1. the reaction Hf(MeCp)2(NH)* + H* → Hf(MeCp)(NH)* + MeCpH* on Hf/N-terminated HfN(100), MeCpH: 1-methylcyclopentadiene: harmonic transition-state theory on r2SCAN+rVV10//rev-vdW-DF2 (remark: the same calculation in rev-vdW-DF2 missed its lab check on barriers; the barrier may be far too high, as the path may not begin at the reactant's lowest pose; only an estimate, as no saddle converged) log10 of the backward rate constant in s⁻¹ (300 °C, per site at unit coverages) 3.7
2. the reaction CNH2* → NH2* + C* on Si/Ti-terminated Ti5Si3(0001): harmonic transition-state theory on RPBE//rev-vdW-DF2 (remark: the program warned about an electronic state; an adsorbed atom has sunk below the surface; a lower path, on which other bonds change too, may exist) log10 of the backward rate constant in s⁻¹ (300 °C, per site at unit coverages) -22.1
3. surface reaction SiClCH2CHCH2_ads → SiCH2CHCH2_ads + Cl_ads on CoSi2(110), Co/Si termination: harmonic transition-state theory on RPBE//rev-vdW-DF2 log10 of the backward rate constant in s⁻¹ (300 °C, per site at unit coverages) 9.2
4. reaction N2H4* → 2 NH2* on Rh(211) precovered with 1.7 hfac per nm², 1.78 nm² cell, hfac: hexafluoroacetylacetonate: harmonic transition-state theory on r2SCAN+rVV10//rev-vdW-DF2 (remark: the same calculation in rev-vdW-DF2 missed its lab check on clean surfaces' barriers; the layer has a lower arrangement that the search missed; the search may have missed a lower arrangement of the layer; the slab's lower magnetic state isn't used) log10 of the backward rate constant in s⁻¹ (300 °C, per site at unit coverages) -7.8
5. *Al(CH3)3 + *NiCl2 → *Al(CH3)3Cl + *NiCl on Al-terminated NiAl(100): harmonic transition-state theory on RPBE//rev-vdW-DF2 (remark: a bond is so stretched that an adsorbate may be little more than its pieces; only an estimate, as no saddle converged; further bonds break past the saddle) log10 of the backward rate constant in s⁻¹ (300 °C, per site at unit coverages) 11.8
6. reaction Ru(cyclo[CH2CHCHCHCHCH])(cymene)* → Ru(cymene)* + cyclo[CH2CHCHCHCHCH]* on Ru(10-11), cymene: p-cymene: harmonic transition-state theory on optB88-vdW//rev-vdW-DF2 (remark: the same calculation in rev-vdW-DF2 missed its lab check on barriers; only an estimate, as no saddle converged) log10 of the backward rate constant in s⁻¹ (300 °C, per site at unit coverages) 5.6
7. reaction Si3H8* → SiH3SiHSiH3* + H* on Si-terminated tetragonal WSi2(112) precovered with 4.0 N(CH3)2 per nm², slab area 1.24 × 10⁻¹⁴ cm² per cell: harmonic transition-state theory on RPBE//rev-vdW-DF2 log10 of the backward rate constant in s⁻¹ (300 °C, per site at unit coverages) 0.8, log10 of the reaction probability per collision from the gas (300 °C, if the layer doesn't block it) -28.4
8. reaction Ir(CH2CHCHCH2)(Cp)* → Ir(Cp)* + CH2CHCHCH2* on Ir(100): harmonic transition-state theory on RPBE//rev-vdW-DF2 (remark: the path may rise further; only an estimate, as no saddle converged) log10 of the backward rate constant in s⁻¹ (300 °C, per site at unit coverages) -35.7, log10 of the reaction probability per collision from the gas (300 °C) -20.1